Simulation summary

Compound, Space group, Case, Functional, Remark, Result
In₄Y₃Sr, "P4/mmm, no. 123", "V(Sr)× defect, 32-atom cell", DFT (PBEsol), -, average DOS within approximately ±0.4 eV of the Fermi level 0.635 states/eV per atom
ZrInSeS, R3m, "(11-20) surface, 3.6 Å film", HSE06 hybrid DFT, doubtful: it includes the strain energy of another functional's geometry, E_surf 0.45 J/m2